First-principles data

| Crystal | Symmetry | Case | Method | Average linear CTE (300–800 K) [ppm/K] |
|---|---|---|---|---|
| V2BeO6 | P-1, no. 2 | temperature: 800 | PET-MAD corrected by r2SCAN, by classical dynamics | -8.1 |